We ran DFT (r2SCAN) on ZnBeTe2 (P-4m2) and found that its net spin moment is 0.00 μB/atom.

When Hg3(BF4)2F4 (C2/c) is calculated with HSE06+D3, the net spin moment is 0.00 μB/atom.

When La3MnSi5 (P-62m) is calculated with DFT (r2SCAN), the net spin moment is 0.29 μB/atom.

When Nb4AsSe (Pmma) is calculated with r²SCAN+rVV10, the net spin moment is 0.00 μB/atom.